Calculated properties

Crystal	System	Method	Remark	Base-10 logarithm of the reverse rate coefficient in s⁻¹ at 250 °C
amorphous HfO2 with 6.7 OH per nm²	reaction Hf(NEtMe)4 → HfC12H32N4(H)* (in which the surface's O-H bond parts, with what it took from the surface in brackets; Hf(NEtMe)4 = tetrakis(ethylmethylamido)hafnium) at a full inhibitor layer of aniline (bound by aniline + OH* → C6H6N* + H2O; 4.2 per nm²), less one molecule per cell,, 1.19 nm² cell, gas at 10 Pa	transition-state theory on HSE06-D3(BJ)//r2SCAN+rVV10	not checked against measurements; one patch of a glass that a learned potential made; with estimated vibrations	9.6